## single Nb atom on S-deficient freestanding monolayer 1T-HfS2, with a closest pair of S atoms removed from the top and bottom surfaces, adatom at its adsorption site, supercell with 46 sheet atoms
r2SCAN+rVV10 results
remark: the spin state depends on the k-mesh
highest filled level relative to the vacuum (on the atom's side): -4.78 eV
lowest empty level relative to the vacuum (on the atom's side): -4.63 eV

## scission of the Si-N bond of SiF3-N(SiH3)2 (a Si3N4 model cluster) by OH⁻ in aqueous solution, with 2 extra explicit water molecules and 1 M etchant, via an associative route
ωB97M-V/C-PCM//B3LYP-D4 results
remark: this method missed its lab check
Gibbs energy of the reactant complex relative to the separated reactants (25 °C): 42.3 kJ/mol
Gibbs energy of the intermediate relative to the separated reactants (adduct, 25 °C): -100.6 kJ/mol
Gibbs energy of the second transition state relative to the separated reactants (Si-N breaks and 2 H transfers, 25 °C): -19.7 kJ/mol
Gibbs energy of the product complex relative to the separated reactants (25 °C): -116.3 kJ/mol

## wurtzite GaN (space group P6_3mc), F(N)-Mn(Ga) pair, charge +1, spin 5/2, about Cs symmetry, nucleus: Ga with 4 N at 1.90 to 1.96 Å, 3.24 Å from the atom with the most spin
HSE06 results
remark: the isotropic part lacks core polarization
isotropic ⁶⁹Ga hyperfine coupling a: 9.31 MHz
axial ⁶⁹Ga hyperfine coupling b (A∥ = a + 2b): 0.75 MHz

## AlN(10-10) with all Al on-top sites singly occupied by NH2 and all N on-top sites by H, band of the N-C stretch of CH3 bonded to N (mixed with the N-C stretch of CH2 bonded to C and N; C-C stretch of CH3 bonded to C; the highest in wavenumber of 3 such; one mode per cell) at the reacting site after the step N-H* + Hf(NEtMe)4 → N-Hf(NEtMe)3* + HNEtMe, cell area 0.9 nm²
PBEsol results
remark: the product may have lower forms
mean length of the stretching bonds: 1.448 Å

## quartz-type GeO2, F(O)-Va(O) pair, charge 0, spin 1/2, about C1 symmetry, nucleus: Ge with 2 O at 1.78 to 1.79 Å, 2.77 Å from the atom with the most spin
PBEsol on HSE06 geometries results
remark: this charge is never the stable one; the isotropic part lacks core polarization
isotropic ⁷³Ge hyperfine coupling a: -439 MHz
axial ⁷³Ge hyperfine coupling b (A∥ = a + 2b): -9.15 MHz

## bare MgO(100), ordered monolayer of the carboxylic acid C13H26O2 (R-COOH → RCOO* + H*, R = dodecyl, H* on a surface anion)
optB88-vdW on rev-vdW-DF2 geometries results
remark: not checked against measurements; a small difference, which magnifies errors
reaction energy per added molecule (on going from 3.25 to 3.79 per nm², negative if favourable): -3.0 eV
reaction energy per added molecule (on going from 3.79 to 4.55 per nm², negative if favourable): -3.5 eV

## Rh (space group Fm-3m), Br randomly substituted for Rh, 5.8 defects per 100 lattice sites, static lattice, directionally averaged
LDA + Kubo-Greenwood on PBEsol geometries results
residual resistivity: 22.9 μΩ cm
residual resistivity per defect concentration: 4.0 μΩ cm per % of sites

## ordered Hf0.5Zr0.5O2 (space group Pc), F(O)-W(Hf) pair, polar orthorhombic phase, Hf and Zr in alternate (001) planes, charge -1, spin 1, on the O site with 2 Hf and 1 Zr at a mean 2.11 Å, about C1 symmetry, nucleus: Zr with 7 O at 2.07 to 2.34 Å and 1 W at 2.81 Å, 2.81 Å from the atom with the most spin
r2SCAN on HSE06 geometries results
remark: hardly checked against measurements for such a metal; the isotropic part is numerically unsure by about 3 MHz; the isotropic part lacks core polarization; in a test radical the isotropic part was over 25% off the all-electron value
isotropic ⁹¹Zr hyperfine coupling a: 3.25 MHz